Calculated properties

| Formula | Case | Functional | Remark | Length of the shortest ruthenium–aluminum bond [Å] | Maximum Ru–Al bond length [Å] | d_min(Ru–Ru) [Å] | Longest Ru-Ru bond distance [Å] | d_min(Ru_surf–Cl_ads) [Å] | Distance from Ru to its farthest bonded Cl neighbour in the adsorbate [Å] |
|---|---|---|---|---|---|---|---|---|---|
| clean RuAl(110) slab | surface Ru atom (bonded to 6 Al and 4 Ru, and to 2 Cl of the adsorbate; 0.1 Å above the adsorbate-free surface's top heavy atom) beside reacted PCl3 (split into P (on Al and Ru) and 3 × Cl (on Al and Ru)), adsorbate coverage of 1.00 per nm² | r2SCAN+rVV10 | other products may be lower | 2.56 | 2.67 | 2.94 | 3.11 | 2.49 | 2.77 |